Calculated properties

bare amorphous InGaZnO4, surface Zn atom (bonded to 3 O, and to O of the adsorbate; 0.7 Å below the adsorbate-free surface's top heavy atom; one of 3 alike) beside reacted Si(OEt)4 (split into C6H15O3Si (on O and Zn) and C2H5O (on Zn)), coverage 0.86 per nm² by r²SCAN ΔSCF on r²SCAN+rVV10 geometries (remark: its lab check passed, but had no case like this; one small patch, and a learned potential made the glass; its calibration, in a metal, may not carry over; other products may be lower) → Zn 2p3/2 core-level binding energy (CLBE, from the surface's pre-adsorption vacuum level, aligned to one measured peak) 1027.61 eV